Calculated properties

| Formula | Symmetry | Functional | Remark | Result |
|---|---|---|---|---|
| Ca<sub>2</sub>HSb | P4/nmm | GGA-PBEsol | - | hole mass (harmonic mean over directions) 0.411 m_e; shear modulus (Hill average) 33.65 GPa; Young's modulus (Hill average) 80.93 GPa; elastic constant C11 85.02 GPa; elastic constant C12 27.57 GPa |
| Cl<sub>3</sub>Mg<sub>3</sub>P | Pm-3m | TASK | doubtful | hole mass (harmonic mean over directions) 0.760 m_e |
| K2MgSiTe4 | I-4 | LDA | doubtful | hole mass (harmonic mean over directions) 0.525 m_e |
| Na2PdPtP2S8 | Fmmm | HSE | - | hole mass (harmonic mean over directions) 1.493 m_e; shear modulus (Hill average) 11.55 GPa; Young's modulus (Hill average) 29.30 GPa; highest zone-centre vibration of the computed cell 606.2 cm⁻¹; energy of mixing from NaPdPS4 and NaPtPS4 in the I4/mcm structure -0.201 meV/atom; Poisson's ratio (Hill average) 0.268 |